Computed values

crystal, symmetry, case, method, remark, result
orthorhombic Si2ON2 (disilicon dinitride oxide), "Cmc2_1, #36", substitutional Ce on the Si site (Ce(Si)), r2SCAN meta-GGA, -, dNN(Ce–O) at q = -3 2.17 Å; displacement of Ce from the lattice site in charge state -3 0.86 Å
a-Ga2O3, -, "Ga atom (bonded to 4 O at 1.80 to 1.93 Å), quenched sample no. 1, free of defects", HSE06 on r²SCAN geometries, such values missed their lab check; a learned potential made the glass, C_Q(⁷¹Ga) -18.1 MHz
amorphous SiO2 with a surface OH density of 4.1 nm⁻², -, "C atom (in C12H34N4Zr; bonded to 3 H and N; one of 4 alike) of reacted Zr(NEtMe)4 (turned into C12H34N4Zr (with H2 from the slab, on O)), adsorbed at an areal density of 0.69/nm²", PBEsol ΔSCF on r²SCAN+rVV10 geometries, "its lab check passed, but had no case like this; one small patch, and a learned potential made the glass; the surface is metastable, as it has a lower form; other products may be lower", C 1s XPS binding energy referred to the vacuum level of the surface before adsorption and calibrated to a single measured peak 291.41 eV
the aqueous cleavage of the Si-N bond of Si(NH2)3-NHSi(NH2)3 (a cluster model of silicon nitride) by water, -, "3 further explicit waters, in pure water, associative path", LC-ωPBE-D3(BJ)/SMD//B3LYP-D4, this method missed its lab check, G(reactant complex) − G(separated reactants) at 25 °C 0.6 kJ/mol; Gibbs free energy change at 25 °C from the separated reactants to transition state 1 (Si-O bond-forming step) 69.0 kJ/mol; free energy of intermediate 1 (adduct) at 25 °C with respect to the separated reactants -12.0 kJ/mol; Gibbs energy ΔG at 25 °C of transition state 2 (2 hydrogen transfers) referenced to infinitely separated reactants 19.4 kJ/mol; Gibbs energy ΔG of the 2nd intermediate (addition complex) relative to the infinitely separated reactants at 25 °C 2.6 kJ/mol; ΔG‡ for Si-N bond cleavage via TS3 measured from the separated reactants at 25 °C 24.4 kJ/mol
non-crystalline In-Zn oxide of metal composition In:Zn = 2:1, -, "O atom (bonded to 3 In and 1 Zn; 2.33 Å from the defect) at an O vacancy (charge +2; the missing O was bonded to 3 In and 1 Zn; nearest metals Zn at 1.9 Å, In at 2.3 Å, In at 2.6 Å, In at 2.7 Å and In at 3.2 Å)", LAK on r²SCAN geometries, such values missed their lab check; a learned potential made the glass, ¹⁷O quadrupole coupling constant (C_Q) 2.60 MHz
surface-bound CH3C on the Si-terminated (112) plane of tetragonal-phase WSi2, -, cell cross-section 1.24 nm^2, RPBE//rev-vdW-DF2, not checked against measurements, "ΔEf per adsorbate at 0.8 nm^-2 vs. CH4(g) and H2(g), mean 2.02 eV; ΔEf per adsorbate at 3.2 nm^-2 vs. CH4(g) and H2(g), mean 2.11 eV; ΔEf per adsorbate at 4.8 nm^-2 vs. CH4(g) and H2(g), mean 2.31 eV"
heavily doped InAs (F-43m) with 1.56% substitution of As by C ([C] = 2.8×10²⁰ cm⁻³), -, "neutral dopant repeated periodically, cell clamped at the dopant-free r2SCAN+rVV10 lattice, SO coupling ignored", TASK on r²SCAN geometries, not checked against measurements, "energy shift of the top of the valence band on doping, with the cores of the host atoms lined up 0.017 eV; retained spectral weight at the valence band maximum (VBM) 99 %; projection of the VBM state onto C 1.2 %; change in CBM energy due to doping, with the host atom cores as reference -0.038 eV; Bloch character retained by the conduction band edge 98 %; C character of the CBM 1.4 %"
Si(100)-(2×1):H with H–Si–Si–H dimers, -, "Cl atom (in Cl3Zr; bonded to Zr; one of 3 alike) of the adsorbed product of the step Si-H* + ZrCl4 → Si-ZrCl3* + HCl, adsorbed at an areal density of 0.85/nm²", HSE06 ΔSCF on r²SCAN+rVV10 geometries, not checked against measurements; the product may have lower forms, Cl 2p3/2 XPS chemical shift referenced to the Cl atom bonded to Zr in the free ZrCl4 molecule -1.80 eV
cubic diamond (carbon), -, "substitutional O atom (O(C)), charge -1, spin 1/2, about Cs symmetry, nucleus: C with 4 C at 1.49 to 1.55 Å, 1.49 Å from the atom with the most spin", r²SCAN on HSE06 geometries, in a test radical the isotropic part was over 25% off the all-electron value, "¹³C Fermi contact term a -18.5 MHz; dipolar part of the ¹³C hyperfine interaction, (A∥ − A_iso)/2 1.11 MHz"
BaTl2, P63/mmc, r2SCAN structure, LAK, -, areal ballistic conductance for transport normal to the (0001) plane 0.0456 ×10¹⁵ S/m²; areal ballistic conductance for transport normal to the (10-10) plane 0.0697 ×10¹⁵ S/m²; areal ballistic conductance for transport normal to the (11-20) plane 0.0699 ×10¹⁵ S/m²; areal ballistic conductance for transport normal to the (10-11) plane 0.0654 ×10¹⁵ S/m²
CCHCH2CCCHC adsorbed on Ir(111), -, -, rev-vdW-DF2, -, net Bader charge of the adsorbate -0.89 e; change in work function due to adsorption of one adsorbate per 1.03 nm² -1.10 eV; wavenumber of the stiffest harmonic adsorbate mode 3064 cm⁻¹
diamond-cubic Ge, Fd-3m, "Y on Ge's site, net spin 0 μB at charge +1 and 1 μB at charge 0", HSE06 hybrid DFT, "it has rearranged away from the named sites; one charge is never the lowest (negative U); such barriers missed their lab check, and real ones can be far lower", "nonradiative hole capture barrier in the Marcus approximation, charge state 0 before capture 0.00 eV"
cubic SiC (silicon carbide), "F-43m, #216", "antiphase domain boundary on (110), faults at 30 Å intervals, with lateral offset from the ideal structure, compressive in-plane strain of 2% along both axes", TASK on r²SCAN geometries, not checked against measurements; a shift away from the gap comes only from the repetition; not converged with the faults' spacing, calculated bandgap narrowing 0.753 eV; ΔEv relative to the perfect crystal 0.794 eV; ΔEc relative to the perfect crystal (positive = higher in energy) 0.041 eV
tetragonal TaSiAs, "P4/nmm, #129", DFT-r2SCAN optimised crystal structure, r2SCAN meta-GGA, -, average carrier speed at the Fermi level 4.82 ×10⁵ m/s
AlCl3 adsorbed on the clean Rh(111) surface, -, molecularly adsorbed at 1.01 per nm², r²SCAN+rVV10, "this method missed its lab check; at best metastable, as a reacted form is lower in r2SCAN+rVV10", Ead referenced to 0.5 Al2Cl6 -1.79 eV
amorphous InGaZnO4 (cooled at 270 K/ps), -, "O atom (bonded to 1 In and 3 Zn at 1.89 to 2.17 Å) (the higher in coupling of 2 such), defect-free, quenched sample 8", HSE06 on r²SCAN geometries, such values missed their lab check; a learned potential made the glass, ¹⁷O quadrupole coupling constant (C_Q) 3.73 MHz
hydrogenated amorphous carbon (a-C:H) with 36% H (modelled as C96H54), -, "one H2O molecule, at one cell's bottleneck, in a ring of 26 C atoms, centred 1.39 Å from the nearest atom of the undisturbed glass, closest contact H to H 1.83 Å", transition-state theory on r²SCAN+rVV10, "not checked against measurements; the glass is a bond-switching model; may hold only below about 10^3 Pa; for the intact gas, which may also react with the glass; uncertain by an order of magnitude or more; a real film may be far more permeable", "log₁₀ gas permeability in mol·m/(m²·s·Pa), that cell, dilute limit, 25 °C -43.0"
clean Ru(0001), -, "reaction Ru(tmm)(CO)3 → Ru(tmm)(CO)2* + CO* (Ru(tmm)(CO)3 = tricarbonyl(trimethylenemethane)ruthenium) at a full inhibitor layer of N,N-dimethylaniline (bound by PhNMe2 → C8H10N* + ½ H2; 1.9 per nm²), cell footprint 1.57 nm², gas pressure set to 10 Pa", transition-state theory on optB88-vdW//r²SCAN+rVV10, "not checked against measurements; from a constrained structure, not a true saddle; the inhibitors move aside, over an unknown barrier; the top may be a constrained point on the way into the layer; with estimated vibrations", "log10 of the site-normalized net reaction rate in s⁻¹ at 150 °C, with competing channels neglected -10.3; log10 of the site-normalized net reaction rate in s⁻¹ at 250 °C, with competing channels neglected -8.6; log10 of the site-normalized net reaction rate in s⁻¹ at 350 °C, with competing channels neglected -7.4"
gaseous FeCl(CO)3, -, name: tricarbonylchloroiron, B2GP-PLYP-D3(BJ)//ωB97X-D3(BJ), not checked against measurements; a ground state's spin is unsure, first vertical ionization energy 9.14 eV; adiabatic ionisation energy 8.29 eV; vertical electron affinity (VEA) 0.79 eV
P42/nmc-phase HfO2 with 1.56% O-site vacancies left uncompensated, -, "Hf32O63 cell, energetically most favorable orientation of this phase when held to the polar phase's (111) plane at +2% equibiaxial strain", r²SCAN+rVV10, "the tetragonal cell is distorted, and is tetragonal only on average", unit-cell volume per cation site 33.44 Å^3; mean biaxial stress (tension positive) 0.8 GPa
w-GaN:Gd with Gd at 16.7% of cation sites, -, "(0001) film, 0% biaxial strain, one Ga40Gd8N48 SQS", DFT-LDA, not checked against measurements, a-axis lattice parameter 3.262 Å; c lattice parameter 5.222 Å
aqueous cleavage of the Si-O bond of Si(CH=CH2)(OH)2-OSiH3 (a cluster model of a low-k film or a silane's monolayer) by HF2⁻, -, "associative attack at 1 molar etchant, with 3 more water molecules included explicitly", LC-ωPBE-D3(BJ)/SMD//B3LYP-D4, this method missed its lab check, activation free energy at 25 °C (largest rise from the reactants or any earlier minimum) 57.3 kJ/mol; log10 of the reaction rate per bond in 1/s from the Eyring equation at 25 °C with 1 M etchant 2.8
Ni on Te's site in free-standing monolayer 2H-MoTe2, -, -, HSE06 hybrid DFT, "a hybrid suits the metal reservoir poorly; a lower bound, as the guest's own compounds aren't counted; not checked against measurements", "neutral defect formation energy (Mo-rich, Ni from fcc Ni) 2.19 eV; neutral defect formation energy (Te-rich, Ni from fcc Ni) 2.69 eV"
gas-phase dissociative electron attachment e⁻ + SiEtCl2 → SiCl2⁻ + C2H5, -, -, PBE0-D3(BJ)//ωB97X-D3(BJ), not checked against measurements, reaction threshold energy from thermochemistry at 0 K 0.70 eV